According to PBE, a 2D form of BTeCl has a mean distance to the nearest neighbour of 1.974 Å, a height between the outermost atoms of 4.872 Å, a lattice constant a of 3.646 Å, a lattice constant b of 5.368 Å and a mean distance from the B site to its first shell of neighbours of 1.813 Å.
At the PBEsol level, tantalum niobium nitride (TaNb3N4) (#25) (+4.5% biaxial strain in (001), no Poisson relaxation) shows a mean distance to the nearest neighbour of 2.254 Å, a shortest distance from Ta to its first shell of neighbours of 2.243 Å and a longest distance from Ta to its first shell of neighbours of 2.294 Å.
At the PBEsol level, Pb2SnS2Se (#44) (+3% biaxial strain in (001), no Poisson relaxation) shows a mean distance to the nearest neighbour of 2.960 Å, a shortest distance from S to its first shell of neighbours of 2.925 Å and a longest distance from S to its first shell of neighbours of 3.052 Å.
At the PBE level, Ti3Sn intermetallic (#63) (+2% biaxial strain in (010), no Poisson relaxation) shows a mean distance to the nearest neighbour of 2.896 Å, a shortest distance from Ti to its first shell of neighbours of 2.851 Å and a longest distance from Ti to its first shell of neighbours of 3.054 Å.
At the PBEsol level, a sheet of PbBr2 shows a mean distance to the nearest neighbour of 3.027 Å, a height between the outermost atoms of 3.335 Å, a lattice constant a of 4.376 Å and a mean distance from the Br site to its 3 nearest neighbours of 3.027 Å.
According to LDA, beryllium cadmium zinc telluride (BeCd4Zn3Te8) (#6) (+2% biaxial strain in (100), no Poisson relaxation) has a mean distance to the nearest neighbour of 2.632 Å, a shortest distance from Zn to its first shell of neighbours of 2.599 Å and a longest distance from Zn to its first shell of neighbours of 2.680 Å.
According to PBEsol, titanium niobium vanadium nitride (Ti2Nb3VN6) (#156) (+3% biaxial strain in (0001), no Poisson relaxation) has a mean distance to the nearest neighbour of 2.166 Å, a shortest distance from V to its first shell of neighbours of 2.115 Å and a longest distance from V to its first shell of neighbours of 2.133 Å.
At the PBE level, zirconium niobium fluoride (ZrNbF6) (#225) (+1% biaxial strain in (111), no Poisson relaxation) shows a mean distance to the nearest neighbour of 2.097 Å, a shortest distance from Zr to its first shell of neighbours of 2.094 Å and a longest distance from Zr to its first shell of neighbours of 2.094 Å.
At the r2SCAN level, tungsten vanadium nitride (WVN2) (#25) (lattice fixed to that of NbVN2) shows a mean distance to the nearest neighbour of 2.141 Å and a mean distance from the W site to its 6 nearest neighbours of 2.163 Å.
At the PBEsol level, a sheet of ScTeCl (+3% biaxial strain in its plane) shows a mean distance to the nearest neighbour of 2.737 Å, a height between the outermost atoms of 3.046 Å, a shortest distance from Te to its first shell of neighbours of 2.815 Å and a longest distance from Te to its first shell of neighbours of 2.815 Å.
At the PBE+D3(BJ) level, tin molybdenum selenide (SnMoSe4) (#11) (+1.5% [010]/[100] shear strain) shows a mean distance to the nearest neighbour of 2.609 Å, a shortest distance from Sn to its first shell of neighbours of 2.657 Å and a longest distance from Sn to its first shell of neighbours of 2.679 Å.
At the PBE level, Hf3GeO8 (#38) (lattice fixed to that of Hf3ZrO8) (remark: doubtful) shows a mean distance to the nearest neighbour of 1.996 Å.
At the PBEsol level, a 2D form of NbTeSe shows a mean distance to the nearest neighbour of 2.650 Å, a height between the outermost atoms of 3.836 Å, a lattice constant a of 3.476 Å, a lattice constant b of 6.039 Å and a mean distance from the Nb site to its 8 nearest neighbours of 2.881 Å.
At the PBE level, Mn2PdZn intermetallic (#123) (lattice fixed to that of Mn2AuZn) shows a mean distance to the nearest neighbour of 2.710 Å and a mean distance from the Pd site to its 14 nearest neighbours of 2.903 Å.
At the PBEsol level, GeSb2Se4 (#166) (+2.25% [11-20]/[0001] shear strain) shows a mean distance to the nearest neighbour of 2.740 Å, a shortest distance from Sb to its first shell of neighbours of 2.791 Å and a longest distance from Sb to its first shell of neighbours of 2.820 Å.
According to rev-vdW-DF2, Si4Sb3Br3 (#11) (lattice fixed to that of Ge4Sb3Br3) has a mean distance to the nearest neighbour of 2.511 Å and a mean distance from the Si site to its first shell of neighbours of 2.733 Å.